| Compound | Symmetry | Case | Functional | Remark | Result |
|---|---|---|---|---|---|
| ZrSe2/Mo0.25W0.75Te2 bilayer | - | - | HSE06 with r²SCAN's spin-orbit shift | unreliable, as it has next to no gap | computed band gap E_g of the bottom layer 1.22 eV; computed band gap E_g of the top layer 1.08 eV |
| CaO(100) (Fm-3m)/Bi2SiO5(100) (Cmc21) heterointerface | - | - | r²SCAN+rVV10 with HSE06 band edges | - | E_v(film) - E_v(substrate) 0.173 eV; E_c(film) - E_c(substrate) 1.75 eV |
| ErReB4 | Pbam | partner: Cu(001), face: (0 0 1) | r²SCAN+rVV10 | - | r2SCAN+rVV10 work of adhesion W_ad with Cu(001) 4.09 J/m² |
| Ir3Au on amorphous SiO2 | - | - | r²SCAN with HSE06 band edges | a learned potential made the glass; doubtful | barrier height Φ_Bp 4.38 eV |
| Pnma NaMgF3(010) on Pbcn BiVO4(010) | - | - | r²SCAN+rVV10 with HSE06 band edges | - | E_v(film) - E_v(substrate) -2.02 eV; E_c(film) - E_c(substrate) 4.03 eV |
| Y5Si3(0001) (P63/mcm) grown on InSe(0001) (P63/mmc) | - | - | r²SCAN+rVV10 | - | smallest cross-interface atomic separation 2.81 Å; interface dipole Δ -2.90 eV |
| NaF(100) (Fm-3m)/RbLuSe2(10-14) (R-3m) heterointerface | - | - | r²SCAN+rVV10 with HSE06 band edges | - | E_v(film) - E_v(substrate) -5.09 eV; E_c(film) - E_c(substrate) 1.09 eV |
| Li2O(111) (Fm-3m) grown on ScAl3N4(010) (Cm) [wurtzite (11-20)] | - | - | r²SCAN+rVV10 | - | interface separation energy 1.26 J/m²; smallest cross-interface atomic separation 1.80 Å; interface dipole Δ -1.61 eV |
| P4/mmm MnIr(112) on R-3c LaAlO3(11-20) | - | - | r²SCAN+rVV10 with HSE06 band edges | this method failed a lab check: a barrier's change between two metals on one substrate | barrier height Φ_Bn 2.07 eV; barrier height Φ_Bp 3.17 eV |
| YHf7TaAl3 | P4mm | - | r2SCAN | - | atomic volume 20.5 Å³ per atom |
| PtSeS on WSSe | - | - | r²SCAN+rVV10 | - | E_b 16.4 meV/Å²; separation between the two sheets 3.43 Å; interface dipole Δ 0.161 eV |
| LiCl(100) (Fm-3m)/GeAsSe(001) (Pnna) heterointerface | - | - | r²SCAN+rVV10 with HSE06 band edges | - | E_v(film) - E_v(substrate) -1.73 eV; E_c(film) - E_c(substrate) 3.89 eV |
| InGaN (In fraction 0.125)/InGaN (In fraction 0.375) heterojunction grown on In0.25Ga0.75N(0001) | - | - | HSE06+SOC | - | E_c(second layer) - E_c(first layer) -0.505 eV; computed band gap E_g of the first layer 2.59 eV; computed band gap E_g of the second layer 1.89 eV |
| Fm-3m NaCl(110) on P-4m2 Si3Ge(112) [diamond structure (110)], fit 2 | - | - | r²SCAN+rVV10 with HSE06 band edges | - | E_v(film) - E_v(substrate) -4.43 eV; E_c(film) - E_c(substrate) 1.43 eV |
| SrF2(111) (Fm-3m) grown on RbYS2(0001) (R-3m) | - | - | r²SCAN+rVV10 | - | interface separation energy 0.203 J/m²; smallest cross-interface atomic separation 3.02 Å; interface dipole Δ 0.532 eV |
| Li2ZrF6(10-10) (P-31m) grown on P2O5(100) (Pnma) | - | - | r²SCAN+rVV10 | - | interface separation energy 0.222 J/m²; smallest cross-interface atomic separation 2.00 Å; interface dipole Δ 0.256 eV |